Calculated properties

compound & space group & theory & remark & calculated band gap [eV] \\
\hline
Na4O5W & P-1, #2 & DFT (r2SCAN) & - & 3.92 \\
ordered Rb0.25K0.75F & Cmmm, #65 & DFT (r2SCAN) & - & 6.70 \\
AgCuSe & Pnma, #62 & hybrid DFT (HSE06) & - & 0.81 \\
Br6PbRbTb & P-31c, #163 & hybrid DFT (HSE06) & 4f levels left out & 5.03 \\
ScRuP & Pnma & DFT (r2SCAN) & - & 0.00 \\
Ruddlesden–Popper CaLi2O7Ta2 & Pnma, #62 & hybrid DFT (HSE06) & - & 4.55 \\
CuHSnTh & P-3m1, #164 & hybrid DFT (HSE06) & - & 0.00 \\
InAlSn & F-43m & hybrid DFT (HSE06) & - & 0.00 \\
C12H13N3S & P-1, #2 & hybrid DFT (HSE06) & - & 3.65 \\
C8H8Br2 & P21/c, #14 & hybrid DFT (HSE06) & - & 3.93 \\
C2GaKO6 & R-3, #148 & hybrid DFT (HSE06) & - & 5.91 \\
Sc2Hf2C3 & C2/m & DFT (r2SCAN) & - & 0.00 \\
Dy2N3Tm & P-3m1, #164 & hybrid DFT (HSE06) & 4f levels left out & 0.89 \\
AlSnSe2 & I4/mcm & hybrid DFT (HSE06) & - & 0.00 \\
AsEuIO2 & P21/m, #11 & hybrid DFT (HSE06) & - & 2.31 \\
Cs2KNa2O6Re & C2/m, #12 & hybrid DFT (HSE06) & - & 3.60 \\
Mg4P2Ru5 & Pbam, #55 & DFT (r2SCAN) & - & 0.00 \\
6H-perovskite Ba3BiO9Ru2 & - & hybrid DFT (HSE06) & - & 1.76 \\
Li4CrF7 & F-43m & hybrid DFT (HSE06) & - & 5.68 \\
Ag7Sr3Zn2 & R-3m, #166 & DFT (r2SCAN) & - & 0.00 \\
MgMnAu6 & C2/m & DFT (r2SCAN) & - & 0.00 \\
C20H22N8Pd & P-1, #2 & hybrid DFT (HSE06) & - & 3.15 \\
FrLiMnSe2 & I-4m2, #119 & hybrid DFT (HSE06) & - & 3.12 \\
Br7Cu2KTl2 & I4/mmm, #139 & hybrid DFT (HSE06) & - & 0.00 \\